Calculated properties

| crystal | system | method | remark | result |
|---|---|---|---|---|
| reaction of aqueous HF with SiH₂(GeH₃)-H (a cluster model of SiGe) that breaks the Si-H bond | 3 extra explicit H2O, [etchant] = 1 M, associative pathway | ωB97M-V/SMD//B3LYP-D4 | this method missed its lab check; the change with temperature is unreliable | ΔG‡ at 80 °C (maximum rise in G from the reactants or any prior minimum) 91.6 kJ/mol; log10 of the pseudo-first-order Eyring rate constant per bond in s⁻¹ at 80 °C and 1 mol/L etchant -0.7 |
| Ge–Ge bond oxidation in GeF₃-GeH₃ (a germanium cluster model) by H₂O₂ in aqueous solution | microsolvated by 3 additional H2O, c(etchant) = 1 mol/L, oxidation in multiple steps | ωB97M-V/SMD//B3LYP-D4 | this method missed its lab check; the change with temperature is unreliable; B3LYP-D4 and ωB97M-V disagree, so the saddle may be misplaced; ωB97M-V's barriers for Ge and SiGe are far above those from measured etch rates | ΔG‡ at 80 °C (maximum rise in G from the reactants or any prior minimum) 97.8 kJ/mol; log10 of the pseudo-first-order Eyring rate constant per bond in s⁻¹ at 80 °C and 1 mol/L etchant -1.6 |
| aqueous cleavage of the Si-N bond of Si(NH2)3-NH2 (a cluster model of silicon nitride) by HO2⁻ (keeping its O-O bond) | 3 extra explicit H2O, [etchant] = 1 M, associative pathway | ωB97M-V/SMD//B3LYP-D4 | this method missed its lab check; the change with temperature is unreliable; ωB97M-V's Si-N barriers are far below those from measured etch rates | ΔG‡ at 80 °C (maximum rise in G from the reactants or any prior minimum) 60.0 kJ/mol; log10 of the pseudo-first-order Eyring rate constant per bond in s⁻¹ at 80 °C and 1 mol/L etchant 4.0 |
| the aqueous cleavage of the Hf-O bond of Hf(OH)3-OHf(OH)3 (a cluster model of HfO2) by HCl | 3 further explicit waters, etchant at 1 mol/L, its parts already together, a path on which the metal first binds the new group | ωB97M-V/SMD//B3LYP-D4 | this method missed its lab check; the change with temperature is unreliable; the metal has fewer neighbors than in many solids, so may react far more easily than its film; the metal may hold too few waters; ωB97M-V's barriers on metals are below measured ones; forms with a further bridge, which can be much lower, were left out | ΔG‡ at 80 °C (maximum rise in G from the reactants or any prior minimum) 58.0 kJ/mol; common logarithm of the transition-state theory (TST) rate per bond per second with 1 molar pre-associated etchant at 80 °C 4.3 |
| aqueous-phase scission of the germanium–silicon bond in Ge(SiH₃)(OH)₂-SiH₃ (a molecular model for SiGe) by HCl | extra explicit H2O: 3, etchant: 1 mol/L, preassociated, pathway: direct, no adduct | ωB97M-V/SMD//B3LYP-D4 | this method missed its lab check; the change with temperature is unreliable; ωB97M-V's barriers for Ge and SiGe are far above those from measured etch rates | activation free energy at 80 °C (largest rise from the reactants or any earlier minimum, on or off the pathway) 153.4 kJ/mol; common logarithm of the transition-state theory (TST) rate per bond per second with 1 molar pre-associated etchant at 80 °C -9.8 |
| attack of H₃PO₄(aq) that breaks the Si–N bond of Si(NH₂)₂F-NH₂ (a cluster representing silicon nitride) | 3 extra explicit H2O, [etchant] = 1 M, associative pathway | ωB97M-V/SMD//B3LYP-D4 | this method missed its lab check; the change with temperature is unreliable; ωB97M-V's Si-N barriers are far below those from measured etch rates | ΔG‡ at 80 °C (maximum rise in G from the reactants or any prior minimum) 40.0 kJ/mol; log10 of the pseudo-first-order Eyring rate constant per bond in s⁻¹ at 80 °C and 1 mol/L etchant 6.9; ΔG‡ at 160 °C (maximum rise in G from the reactants or any prior minimum) 39.1 kJ/mol; log10 of the pseudo-first-order Eyring rate constant per bond in s⁻¹ at 160 °C and 1 mol/L etchant 8.2 |
| the aqueous cleavage of the Si-O bond of SiF3-OSiH3 (a cluster model of SiO2) by H2F3⁻ | 3 further explicit waters, etchant at 1 mol/L, associative path | ωB97M-V/SMD//B3LYP-D4 | this method missed its lab check; the change with temperature is unreliable | ΔG‡ at 80 °C (maximum rise in G from the reactants or any prior minimum) 31.6 kJ/mol; log10 of the pseudo-first-order Eyring rate constant per bond in s⁻¹ at 80 °C and 1 mol/L etchant 8.2 |
| aqueous cleavage of the Al-N bond of [Al(OH)3-NH2]⁻ (a cluster model of AlN in an alkali) by acid hydrolysis with H3O⁺ | hydrolysis reaction, 3 additional explicit waters, etchant concentration 1 mol/L | ωB97M-V/SMD//B3LYP-D4 | this method missed its lab check; the change with temperature is unreliable; the metal has fewer neighbors than in many solids, so may react far more easily than its film; the metal may hold too few waters; ωB97M-V's barriers on metals are below measured ones | ΔG‡ at 80 °C (maximum rise in G from the reactants or any prior minimum) 28.1 kJ/mol; log10 of the pseudo-first-order Eyring rate constant per bond in s⁻¹ at 80 °C and 1 mol/L etchant 8.7; ΔG‡ at 160 °C (maximum rise in G from the reactants or any prior minimum) 26.9 kJ/mol; log10 of the pseudo-first-order Eyring rate constant per bond in s⁻¹ at 160 °C and 1 mol/L etchant 9.7 |